tetragonal Ti₅Si₄(100)/orthorhombic RuSb₂(010) junction, coincidence cell 3 | r2SCAN+rVV10 | shortest distance across: 2.34 Å | interface dipole: -0.848 eV
Re(0001) deposited on Sr-terminated SrZrO₃(010) | r2SCAN+rVV10 (remark: this method failed a lab check: a work of adhesion's change between two substrates) | work of separation: 1.00 J/m² | work of adhesion (at most twice the metal's surface energy): 1.00 J/m² | contact angle: 133 degrees
cubic BeS(110) grown on monoclinic SrBi₂O₄(100) | r2SCAN+rVV10 with HSE06 band edges | valence offset (film less substrate): 0.287 eV | conduction offset (film less substrate): 0.832 eV
MgCu2-type ScNi₂(111)/tetragonal SnO₂(100) junction, coincidence cell 3 | r2SCAN+rVV10 (remark: this method failed a lab check: work of separation) | work of separation: 4.15 J/m²
P4/mmm FePt(001) on F-43m BeS(110) | r2SCAN+rVV10 (remark: this method failed a lab check: work of separation) | work of separation: 1.48 J/m²
KGdThTe₆ (Amm2, No. 38) | HSE | calculated least direct gap: 0.53 eV
monoclinic As₂Te₃(100) grown on tetragonal NiSi₃P₄(101) | r2SCAN+rVV10 with HSE06 band edges | valence offset (film less substrate): -0.0409 eV | conduction offset (film less substrate): -0.288 eV
hexagonal InGaO₃(0001)/hexagonal MoSe₂(0001) junction | r2SCAN+rVV10 | work of separation: 0.294 J/m² | shortest distance across: 3.20 Å | interface dipole: 0.0739 eV
CdGa₄As₄S (R3m, No. 160) | r2SCAN+rVV10 | volume: 22.9 Å³/atom
face-centered cubic Al(100)/tetragonal MoO₂(101) junction, coincidence cell 2 | r2SCAN+rVV10 | work of separation: 2.29 J/m² | shortest distance across: 1.79 Å
cubic YNiBi(100) contacted by orthorhombic Nb₃B₄(001) | r2SCAN+rVV10 with HSE06 band edges (remark: this method failed a lab check: a barrier's change between two metals on one substrate) | electron barrier: 0.0817 eV | hole barrier: 0.137 eV
face-centered cubic Al(110)/β-Li₃Sb(110) junction | r2SCAN+rVV10 | shortest distance across: 2.74 Å | interface dipole: 0.537 eV